Simulation summary

r2SCAN+rVV10 gives a slab model of the monoclinic HfO2 (-111) surface (P21/c, free-standing, 5 cation layers) (H2O coverage of 4 per 44 Å² on each side) (remark: not checked against measurements; some molecules are loosely bound and turn easily; sensitive to the arrangement of H) an interlayer spacing between cation layers 1 and 2 (numbered from the surface with the higher vacuum level) of 3.128 Å, an interlayer spacing between cation layers 2 and 3 (numbered from the surface with the higher vacuum level) of 3.138 Å, an interlayer spacing between cation layers 3 and 4 (numbered from the surface with the higher vacuum level) of 3.140 Å and an interlayer spacing between cation layers 4 and 5 (numbered from the surface with the higher vacuum level) of 3.133 Å. DFT-HSE06 predicts that a Hf atom occupying an In lattice site complexed with a vacant Zn site in IGZO (InGaZnO4) [#10] (Ga and Zn ordered in rows, charge 0, spin 1/2, on the In site with 6 O at a mean 2.19 Å, about C1 symmetry, nucleus: O with 2 Ga at 1.86 to 2.18 Å and 2 Zn at 2.01 to 2.02 Å, 2.53 Å from the atom with the most spin) (remark: this charge is never the stable one) has a Np↑ − Np↓ in the atom's PAW sphere of 0.072 electrons. r2SCAN+rVV10 predicts that the reaction [C11H19O2]* + Ru(tmm)(CO)3 → [C11H19O2]Ru(tmm)(CO)2* + CO (Ru(tmm)(CO)3 = tricarbonyl(trimethylenemethane)ruthenium) at a full inhibitor layer of 2,2,6,6-tetramethyl-3,5-heptanedione (enol) (bound by Hthd + OH* → C11H19O2* + H2O; 1.4 per nm²) on amorphous SiO2 with 4.1 OH/nm² (surface cell area 1.45 nm²) (remark: an unconfirmed saddle; one patch of a glass that a learned potential made; the reference layer relaxed to a lower form; the slab has a lower form) has a Bader partial charge on the reacting O atom in the transition-state structure of -1.18 e, a Bader partial charge on the reacting Ru atom in the transition-state structure of 0.93 e and a Bader partial charge on the reacting C atom in the transition-state structure of 1.15 e. rev-vdW-DF2 predicts that the reaction CCCHO* → CCCO* + H* on Ru(10-15) has a C–H distance in the transition state, breaking bond of 1.47 Å, a ν‡ (magnitude of the imaginary frequency, fixed slab) of 409 1/cm, a q_ads(TS), net Bader charge of -0.95 e and a zero-point energy correction to the forward activation energy of -0.15 eV. harmonic transition-state theory on r2SCAN+rVV10//rev-vdW-DF2 predicts that the surface reaction CHNC_ads → HCN_ads + C_ads over Mo(111) (remark: the same calculation in rev-vdW-DF2 missed its lab check on barriers) has a base-10 logarithm of the forward reaction rate constant in s⁻¹ at 200 °C of 2.3, a base-10 logarithm of the forward reaction rate constant in s⁻¹ at 300 °C of 4.2, a base-10 logarithm of the forward reaction rate constant in s⁻¹ at 400 °C of 5.5 and a log10 of the reverse rate coefficient in s⁻¹ per surface site at 300 °C, for unit coverages of the reacting species of -2.7.